## tetragonal Y2Sc2BiP (I4mm, #107)
r2SCAN meta-GGA results
plasma frequency: 2.19 eV
rms Fermi velocity: 2.83 ×10⁵ m/s
resistivity times mean free path: 30.1 ×10⁻¹⁶ Ω m²
lowest plasma frequency: 0.46 eV
highest plasma frequency: 2.66 eV
resistivity times mean free path along best axis: 20.4 ×10⁻¹⁶ Ω m²